Computed values

lutetium digermanate (space group No. 12)
functional: HSE
electronic permittivity: 3.16
lowest optical vibration at Γ: 64 cm⁻¹
highest vibration at Γ, with the longitudinal shift: 1037 cm⁻¹

NaSn3SbTe5 (space group No. 160)
functional: HSE
formation energy: -0.4 eV per atom

ZnBeTe2 (space group No. 122), temperature: 300
functional: Boltzmann equation in the hybrid HSE06
mean lattice thermal conductivity in HSE06 at 300 K: 16.12 W/(m K)
lattice thermal conductivity in its worst direction at 300 K by the Boltzmann equation in HSE06: 15.43 W/(m K)
ratio of the best direction's lattice thermal conductivity to the worst's at 300 K by the Boltzmann equation in HSE06: 1.07
mean width of the phonons, as a share of their frequency, at 300 K by the Boltzmann equation in HSE06: 0.49 %
share of the lattice thermal conductivity that is tunnelling between modes at 300 K by the Boltzmann equation in HSE06: 0.85 %

Cd2SnSiAs4 (space group No. 82)
functional: r²SCAN+rVV10
lattice thermal conductivity in its best direction at 300 K by the Boltzmann equation in r2SCAN: 6.13 W/(m K)

Ni2AlO2(BO3) (space group Pbam)
functional: r²SCAN+U
net magnetic moment: 0.0 μB per atom

Zr3S (space group Cmcm)
functional: r²SCAN
ratio of the second-greatest to the greatest of the three principal plasma energies: 0.98
share of sunlight that a flat surface absorbs: 42 %
transmittance of daylight through a film 10 nm thick: 21 %
plasmonic quality −ε1/ε2 at 633 nm: 0.00
reflectance at 633 nm: 56 %
contrast of the reflectance between polarisations at 633 nm: 12 points

Tb4Se5 (space group No. 87)
functional: anisotropic Eliashberg theory in r²SCAN
superconducting temperature by anisotropic Eliashberg theory in r2SCAN, with any correction for spin-orbit coupling: 0.1 K

Bi2In2Se5 (space group No. 164)
functional: r²SCAN+rVV10
ratio of the second-greatest to the greatest of the three principal plasma energies: 1
share of sunlight that a flat surface absorbs: 53 %
transmittance of daylight through a film 10 nm thick: 21 %
plasmonic quality −ε1/ε2 at 1550 nm: 0.00
reflectance at 1550 nm: 47 %
contrast of the reflectance between polarisations at 1550 nm: 4 points

AgCuZnSnSe4 (space group I-4)
functional: r²SCAN+rVV10
bulk modulus: 62 GPa

Zn4TeS3 (space group No. 215)
functional: HSE
calculated least direct gap: 2.27 eV
density: 4.57 g/cm³
energy above competing phases: 54 meV/atom

BiSb2Se4 (space group No. 63), (012) surface plane
functional: r²SCAN+rVV10
surface energy: 0.3 J/m²

LaBiSb (space group Cmce)
functional: r²SCAN+rVV10
volume: 32 Å³ per atom

thortveitite-type copper diarsenate
functional: r²SCAN+U
calculated band gap: 2.5 eV

Li2GaAlTe4 (space group No. 82)
functional: HSE
calculated band gap: 2.5 eV

cesium scandium double molybdate (space group No. 164)
functional: r²SCAN
formation energy: -2.6 eV per atom

Rb6Mn3Cl14 (space group P3)
functional: r²SCAN+U
remark: the magnetic order is undecided
largest atomic moment: 4.33 μB
magnetisation: 0.20 T
lead of parallel spins over the best other order: 0.0 meV per magnetic atom